crystal	symmetry	theory	result
La4Pd3Ga	Pmm2	DFT (r2SCAN)	La-5d N(EF) per eV per La atom 0.90; La-4f N(EF) per eV per La atom 0.094; Pd-4d N(EF) per eV per Pd atom 0.097; Ga-4s N(EF) per eV per Ga atom 0.016; Ga-4p N(EF) per eV per Ga atom 0.58
Ca3Rh2Zn9	Immm	DFT (r2SCAN)	Ca-3d N(EF) per eV per Ca atom 0.49; Rh-4d N(EF) per eV per Rh atom 0.55; Zn-3d N(EF) per eV per Zn atom 0.008